With r2SCAN meta-GGA, we obtain for Au$_7$Zn$_2$Ga$_2$ [C2/m] a mean Bader basin volume (Au) of 20.0 Å³, a mean Bader basin volume (Zn) of 12.5 Å³ and a mean Bader basin volume (Ga) of 15.5 Å³.
Calculations on SrSc$_4$Mg$_5$ [P4/mmm] with r2SCAN meta-GGA yield a mean Bader basin volume (Sr) of 24.3 Å³, a mean Bader basin volume (Sc) of 19.3 Å³ and a mean Bader basin volume (Mg) of 30.9 Å³.
Calculations on Zr$_3$MnPd$_{12}$ [P4/mmm] with r2SCAN meta-GGA yield a mean Bader basin volume (Zr) of 12.4 Å³, a mean Bader basin volume (Mn) of 11.4 Å³ and a mean Bader basin volume (Pd) of 16.9 Å³.
Calculations on MnMo$_6$Se$_8$ Chevrel phase with r2SCAN meta-GGA yield a mean Bader basin volume (Mn) of 15.3 Å³, a mean Bader basin volume (Mo) of 14.0 Å³ and a mean Bader basin volume (Se) of 26.1 Å³.